Computed values

r2SCAN gives Au4Ag2ZnCd (I4/mmm) (+2% uniaxial strain along [110]) a calculated bandgap energy of 0.00 eV.